Calculated properties

Within r²SCAN, Ba2CuAl [R3m, rhombohedral] is found to have a mean atomic volume of 40 A^3/atom. W2Ti2CuAl3 [P4mm, tetragonal] was studied in LDA, where its N(E) within ~0.2 eV of EF equals 0.875 states/eV per atom. Within PET-MAD-S 1.6 (machine-learned potential), In2GeTe [I-42d, tetragonal] (+0.8% biaxial strain in the (001) plane) is found to have a min. optical phonon freq. at Γ (imag. as negative) of 39.97 1/cm. Experimentally, unstrained AgInTe2 (I-42d) has a smallest direct gap of 1.12 eV (300 K, absorption). Within GGA-PBEsol, chalcopyrite silver indium telluride (+2.25% uniaxial strain along [110]) (remark: doubtful: the gap is so narrow that the bands may be crossed or inverted) is found to have a calculated minimum direct band gap of 0.099 eV. PdPtAg10 [C2/m, monoclinic] was studied in GGA-PBEsol, where its E_form equals 0.0 eV/atom. Within B1WC, Mg4TeO7 [R3, rhombohedral] is found to have a calculated electronic band gap of 3.5 eV. Within r²SCAN, Ir2Cu2Ni [R-3m, rhombohedral] (on the lattice of Ir2Cu2Pd) (remark: without LO-TO splitting) is found to have an ω_max(Γ) of 231 1/cm. ZrMo2O8 [Pmn21] (+1.6% biaxial strain in the (001) plane, other dimensions held) was studied in GGA-PBEsol, where its min. optical phonon freq. at Γ (imag. as negative) equals 38.63 1/cm, its relative permittivity εr (electronic contribution, averaged over directions) equals 3.661 and its orientationally averaged refractive index in the long-wavelength limit equals 1.913.